Calculated properties

r2SCAN molecular dynamics run on disilicon dinitride oxide (Si2N2O), PKA on the O sublattice, sinoite structure, c < b < a, PKA bonded to 2 Si, 200-atom supercell, 0 K, recoil along [-0.25 0.08 -1], 75° from the direction to a bonded neighbor, impact parameter 0.5 Å with the Si atom 4.8 Å ahead, single trajectory, PKA energy 10.9 eV finished: distance of the struck atom from its site (at 2.94 fs) = 0.33 Å, distance of the struck atom from its site (at 3.92 fs) = 0.44 Å, distance of the struck atom from its site (at 5.91 fs) = 0.65 Å, distance of the struck atom from its site (at 9.01 fs) = 0.96 Å, distance of the struck atom from its site (at 12.38 fs) = 1.25 Å, distance of the struck atom from its site (at 19.06 fs) = 1.70 Å
rev-vdW-DF2//r2SCAN+rVV10 run on BCl3 adsorbed on 4H-SiC(0001) with monolayer H termination of the top Si atoms, associative (non-dissociative) adsorption at 1.02 nm⁻² (remark: not checked against measurements) finished: adsorption energy (negative if bound) = -0.26 eV
HSE06 ΔSCF on r2SCAN geometries run on gallium zinc oxide (amorphous, 1 Ga per 5 Zn), O atom (neighbours Zn at 1.91 Å (which has 4 O), Zn at 1.95 Å (4 O), Zn at 2.00 Å (4 O), Ga at 2.08 Å (5 O)), melt-quench model no. 1, without defects (remark: not checked against measurements; a learned potential made the glass) finished: core-level O 1s binding-energy shift (relative to its element's mean in the defect-free film) = -0.31 eV
rev-vdW-DF2 run on CO adsorbed on Rh(211) precovered with 7.5 O per nm², 1.07 nm² cell finished: shortest bond from adsorbate C to surface Rh = 1.97 Å, C-O bond length within the adsorbate = 1.17 Å
ωB97X-D3(BJ) run on gaseous GeMe3(SMe), name: (methanethiolato)trimethylgermane finished: Ge-C distance (center to ligand) = 1.945 Å, Ge-S distance = 2.221 Å, smallest C-Ge-C angle = 110 degrees, largest C-Ge-C angle = 111 degrees, smallest C-Ge-S angle = 105 degrees, largest C-Ge-S angle = 109 degrees
DD-PBE0 run on O-site N dopant in a-In2O3, O site with original O–In bond lengths of 2.12, 2.13, 2.26 and 2.36 Å, EF at the CBM, referenced to ½N2 and ½O2 (remark: a learned potential made the glass; not checked against measurements, and a related check on crystals missed; one site in one model) finished: formation energy (charge +1) = 5.48 eV, formation energy (charge -1) = 3.97 eV
r2SCAN on r2SCAN+rVV10 geometries run on isolated slab with 5 metal-atom layers built from bulk P21/c HfO2 in the (111) orientation, H2O uptake: 5 per 49 Å² per face (remark: not checked against measurements) finished: energy relative to the bulk monoclinic (P21/c) phase and free H2O at 0 K = -132.5 meV per cation
LC-ωPBE-D3(BJ)/SMD//B3LYP-D4 run on H3PO4-assisted Si(NHSiH3)F2-NHSiH3 + H2O reaction (aqueous Si–N cleavage, silicon nitride cluster model), 3 additional explicit H₂O, etchant at 1 mol L⁻¹, associative reaction path (remark: this method missed its lab check; the change with temperature is unreliable; ωB97M-V's Si-N barriers are far below those from measured etch rates) finished: log10 of the Eyring rate per bond in s⁻¹ (80 °C, 1 mol/L of etchant) = 2.6, log10 of the Eyring rate per bond in s⁻¹ (160 °C, 1 mol/L of etchant) = 4.6
ωB97X-D3(BJ) run on prereaction complex for C6H5NH2(g) + Si(NH2)(OSiH3)3(g) → NH3(g) + Si(OSiH3)3(NHC6H5)(g), singlet; second reactant: a molecular model of an amino group on oxide; surface modeled: silicon oxynitride finished: H-N distance (bond that the reaction breaks) = 1.01 Å, H-N Mayer bond order (bond that the reaction breaks) = 0.95, Si-N distance (bond that the reaction breaks) = 1.71 Å, Si-N Mayer bond order (bond that the reaction breaks) = 1.26, H-N distance (bond that the reaction forms) = 2.37 Å, H-N Mayer bond order (bond that the reaction forms) = 0.03
r2SCAN+rVV10 run on model native oxide of W: a-WO3, 4.1 OH nm⁻², reaction O-H* + Ru(acac)2(CO)2 → O-Ru(acac)(CO)2* + Hacac (Ru(acac)2(CO)2 = bis(acetylacetonato)dicarbonylruthenium), surface cell area 1.46 nm² (remark: not checked against measurements; one patch of a glass that a learned potential made) finished: reaction energy (from the separated reactants to the adsorbed products) = -0.94 eV, reaction energy (from the separated reactants to the separated products) = -0.08 eV, desorption energy of the gaseous product = 0.87 eV
HSE06 run on cubic yttria [Ia-3], Mg(Y), Wyckoff position 24d, coordinated by 6 O at an average distance of 2.28 Å finished: distance from the Mg atom to its nearest neighbour, O (charge +3) = 2.02 Å, displacement of the Mg atom from the lattice site (charge +3) = 0.47 Å, distance from the Mg atom to its nearest neighbour, O (charge +2) = 2.02 Å, displacement of the Mg atom from the lattice site (charge +2) = 0.51 Å, distance from the Mg atom to its nearest neighbour, O (charge +1) = 2.12 Å, displacement of the Mg atom from the lattice site (charge +1) = 0.27 Å
transition-state theory on CCSD(T)//PBE0-D3(BJ) run on gas-phase reaction GaMe2(NEtMe) → GaMe2(NHMe) + C2H4 (remark: not checked against measurements) finished: log10 of the high-pressure rate constant in s⁻¹ (200 °C) = -18.4, log10 of the high-pressure rate constant in s⁻¹ (300 °C) = -12.8, log10 of the high-pressure rate constant in s⁻¹ (400 °C) = -8.9
PBE0-D3(BJ)//ωB97X-D3(BJ) run on the gas-phase dissociation CH2=CF → CF + CH2, parent molecule: 1-fluorovinyl radical (remark: not checked against measurements) finished: bond dissociation energy at 0 K = 5.46 eV
r2SCAN run on F-43m InAs with [Be_In] = 1.1×10²¹ cm⁻³ (6.25% of In sites), periodic dopant array, charge state q = 0, cell fixed to the undoped r2SCAN+rVV10 lattice, no SOC (remark: not checked against measurements) finished: band velocity relative to the undoped band's (corrected for the array's band folding, at the Fermi surface) = 0.96, spectral weight kept by the unfolded band (at the Fermi surface) = 96 %, share of the band on Be (at the Fermi surface) = 0.8 %, share of the band on the replaced atom before doping (at the Fermi surface) = 1.7 %
r2SCAN with semicore states run on amorphous In-Zn oxide (In:Zn = 1:3), Zn atom (bonded to 4 O at 1.94 to 2.02 Å), defect-free, quenched sample 1 (remark: such values missed their lab check; a learned potential made the glass) finished: quadrupole coupling C_Q of ⁶⁷Zn = 16.4 MHz
r2SCAN run on indium zinc oxide (amorphous, 1 In per 2 Zn), Zn atom (bonded to 3 O; 3.29 Å from the defect) at an O vacancy holding two H (charge +2; as one H on metal and a hydroxyl; the missing O was bonded to 2 In and 2 Zn; nearest metals Zn at 2.0 Å, In at 2.1 Å, In at 2.6 Å, Zn at 3.0 Å and Zn at 3.0 Å) (remark: not checked against measurements; a learned potential made the glass; without the cell's charged background, about 0.2 eV higher per unit of positive charge; with the core hole its sign may differ) finished: initial-state Zn 1s binding-energy shift (relative to its element's mean in the defect-free film) = 0.71 eV, initial-state Zn 1s binding-energy shift (relative to the same atom without the defect) = -0.05 eV